Relaxed structures from a DFT study of the aqueous cleavage of the Ga-N bond of Ga(OH)2(H2O)-NHGa(OH)2(H2O) (a cluster model of GaN) by HBr; 3 further explicit waters, its parts already together

They can include metastable forms and fragments. Learned potentials proposed many of the starting structures.

The reactants' complex (1 Br, 2 Ga, 16 H, 1 N and 9 O atoms, singlet), relaxed in B3LYP-D4 in a continuum of water:
29
pbc="F F F"
O -0.907 0.983 -3.181
Ga -0.529 0.524 -1.447
O 0.947 1.977 -1.267
O -1.511 1.36 0.023
N 0.688 -0.844 -0.751
Ga 0.732 -1.101 1.21
O 2.426 -0.678 1.83
O -0.414 0.182 1.957
O 0.095 -2.823 1.459
Br -0.774 4.495 -0.141
O -2.099 -0.823 -1.526
O 2.947 1.551 0.404
O -2.372 -2.579 0.399
H -0.277 1.642 -3.506
H 0.561 2.851 -1.011
H -1.366 2.344 0.077
H 0.446 -1.743 -1.179
H 1.644 -0.635 -1.061
H 3.077 -1.364 1.621
H -1.139 0.941 0.9
H 0.109 -3.098 2.388
H 1.689 1.806 -0.606
H -2.129 -1.334 -2.35
H -2.199 -1.489 -0.771
H -1.037 -0.208 2.589
H 3.039 2.288 1.027
H 2.812 0.742 0.971
H -2.961 -2.239 1.09
H -1.497 -2.73 0.852
